First-principles data

a-Ga₂O₃, O atom (bonded to 3 Ga; 3.29 Å from the defect) at an O vacancy (charge +2; the missing O was bonded to 3 Ga; nearest metals Ga at 2.3 Å, Ga at 2.4 Å, Ga at 2.7 Å, Ga at 3.0 Å and Ga at 3.3 Å) by HSE06 on r²SCAN geometries (remark: such values missed their lab check; a learned potential made the glass) => ¹⁷O quadrupolar coupling constant C_Q 6.54 MHz
amorphous mixed oxide of indium, gallium and zinc in the atomic proportions 3:1:2, O atom (bonded to 3 In and 1 Zn; 2.53 Å from the defect) at interstitial H (charge -1; as a hydroxyl; nearest metals In at 2.6 Å, In at 2.7 Å, In at 3.0 Å, In at 3.0 Å and In at 3.1 Å) by HSE06 on r²SCAN geometries (remark: such values missed their lab check; a learned potential made the glass; the structure isn't a minimum in HSE06; it may ionize in a larger cell; metals trap two of the electrons, and in HSE06 such forms are almost never as stable as charge +1; includes a lasting rearrangement of the glass) => ¹⁷O quadrupolar coupling constant C_Q -1.71 MHz
low-density non-crystalline InGaZnO₄ (mass density 4.75 g/cm³), O atom (bonded to 1 In, 1 Ga and 1 Zn; 3.41 Å from the defect) at an O vacancy holding one H (charge -1; as H on metal; the missing O was bonded to 2 In and 1 Ga; nearest metals Ga at 1.6 Å, In at 2.3 Å, Ga at 3.3 Å, In at 3.6 Å and In at 3.7 Å) by LAK on r²SCAN geometries (remark: such values missed their lab check; a learned potential made the glass; metals trap two of the electrons, and in HSE06 such forms are almost never as stable as charge +1) => ¹⁷O quadrupolar coupling constant C_Q 4.43 MHz
amorphous mixed oxide of indium, gallium and zinc in the atomic proportions 5:1:3, O atom (bonded to 4 In; 3.31 Å from the defect) at an O vacancy holding one H (charge -1; as H on metal; the missing O was bonded to 1 Ga and 2 Zn; nearest metals In at 1.6 Å, In at 1.8 Å, Zn at 1.9 Å, Zn at 3.5 Å and In at 3.6 Å) by LAK on r²SCAN geometries (remark: such values missed their lab check; a learned potential made the glass; it may ionize in a larger cell; metals trap two of the electrons, and in HSE06 such forms are almost never as stable as charge +1) => ¹⁷O quadrupolar coupling constant C_Q 2.59 MHz
amorphous indium-gallium oxide (1:1 In:Ga), O atom (bonded to 3 In and 1 Ga at 1.90 to 2.29 Å), non-defective cell, melt-quench realization 1 by HSE06 on r²SCAN geometries (remark: such values missed their lab check; a learned potential made the glass; the sign means little, as η is near 1) => ¹⁷O quadrupolar coupling constant C_Q -0.40 MHz
amorphous mixed oxide of indium, gallium and zinc in the atomic proportions 1:3:2, O atom (bonded to 3 Ga and 1 Zn; 2.55 Å from the defect) at an O vacancy (charge +2; the missing O was bonded to 3 Ga; nearest metals Ga at 2.3 Å, Ga at 2.6 Å, Ga at 2.8 Å, Ga at 2.8 Å and Zn at 2.9 Å) by LAK on r²SCAN geometries (remark: such values missed their lab check; a learned potential made the glass) => ¹⁷O quadrupolar coupling constant C_Q 2.12 MHz
amorphous In-Ga-Zn oxide (In:Ga:Zn = 3:1:1), O atom (bonded to 2 In and 1 Ga; 3.82 Å from the defect) at interstitial H (charge +1; as a hydroxyl; nearest metals Ga at 2.5 Å, Zn at 2.6 Å, In at 2.7 Å, In at 2.9 Å and In at 3.1 Å) by LAK on r²SCAN geometries (remark: such values missed their lab check; a learned potential made the glass; the sign means little, as η is near 1) => ¹⁷O quadrupolar coupling constant C_Q -3.23 MHz
amorphous indium-zinc oxide (1:5 In:Zn), O atom (bonded to 1 In and 4 Zn; 2.95 Å from the defect) at interstitial H (charge -1; as a hydroxyl; nearest metals Zn at 2.3 Å, Zn at 2.3 Å, In at 2.5 Å, Zn at 2.6 Å and Zn at 2.6 Å) by r²SCAN (remark: such values missed their lab check; a learned potential made the glass; it may ionize in a larger cell; metals trap two of the electrons, and in HSE06 such forms are almost never as stable as charge +1; includes a lasting rearrangement of the glass; the sign means little, as η is near 1) => ¹⁷O quadrupolar coupling constant C_Q 1.53 MHz, asymmetry ηQ of the quadrupole coupling tensor 0.96